* PtPdTe4 (P21/c): PET-OMAD-S (machine-learned potential) (remark: without LO-TO splitting) highest optical phonon frequency at Γ 171 cm^-1
* MgZn3O4(11-20) (P3m1, trigonal), film 6.6 angstroms in thickness: PBEsol+D3(BJ) (remark: doubtful: it includes the strain energy of another functional's geometry) surface energy σ 1.55 J/m^2
* Ta3VNb2N6 (P31m, trigonal): PBE ΔH_f -1.38 eV/atom
* 2H-AlN(10-10), film 16.2 angstroms in thickness: PBEsol mean NN distance 1.857 Å, slab thickness between the outermost nuclei 14.29 Å, shortest interatomic distance 1.768 Å
* SnGeBi4Te8 (C2/m), sheet, 2 layers: PBE0@PBE ionization potential 5.34 eV
* Cu2InAlO4(0 1 0) (C2/m, monoclinic), film 7.7 angstroms in thickness: PBE ionization potential 4.64 eV
* In2SeS (P63mc), sheet, 2 layers: HSE06@PBE (remark: doubtful) ionization potential 6.48 eV
* rock salt NaCl(1 1 0) (Fm-3m, cubic), film 4.0 angstroms in thickness: PBE (remark: doubtful: it includes the strain energy of another functional's geometry) surface energy σ 0.27 J/m^2 [observed: NaCl (Fm-3m): surface energy = 0.3 J/m² (experimental)]
* BN (P-6m2, hexagonal), ultrathin sheet, 3 ML: LDA ionization potential 6.04 eV
* WC (R3m, rhombohedral), neutral W-site vacancy (site 1 of 2), C-rich environment, 28 atoms per supercell: PET-MAD-S 1.6 (machine-learned potential) (remark: doubtful: it includes the strain energy of another functional's geometry) energy of formation 2.92 eV
* B20 RhGe (P213), (001) surface, 7.3 Å film: PBE work function φ 4.51 eV
* W2GeSi3(1 1 0) (P4mm, tetragonal), film 9.2 angstroms in thickness: r2SCAN (remark: doubtful: it includes the strain energy of another functional's geometry) surface energy σ 2.24 J/m^2
* Hf3ZrN4 (Pm-3m), neutral N vacancy (next to 6 Hf), 32-atom cell: r2SCAN N(E) within ~0.4 eV of E_F 0.301 states/eV per atom
* Cu2ICl (P-4m2): PBEsol (remark: doubtful: the cell and its end members may not have kept one structure) mixing energy relative to CuI and CuCl in the F-43m structure 26.22 meV/atom
* Ba2HF3 (R3m): PBE0@PBE computed minimum direct band gap 6.122 eV
* TiHfCN(1 1 0) (P4/mmm, tetragonal), film 6.7 angstroms in thickness: PBE N(E) within ~0.2 eV of E_F 0.320 states/eV per atom